Computed values

We ran HISS+SOC on LaInSiSn (Pmmm) (on the lattice of LaInGaSn) and found that its computed band gap Eg is 0.00 eV.